Calculated properties

Compound  System  Theory  Remark  E_b (neutral defects, > 0 is attractive) [eV]
monoclinic hafnium(IV) oxide  Sc_Hf-Sr_Hf pair  DFT-HSE06  the host may rearrange around Sc_Hf–Sr_Hf(0); the host may rearrange around Sr_Hf(0)  0.98